Simulation summary

Compound	Symmetry	Functional	Calculated E_g [eV]
ordered InTe0.25S0.75	No. 42	HISS	0.60
FeIr2Ni8	No. 12	HISS	0.00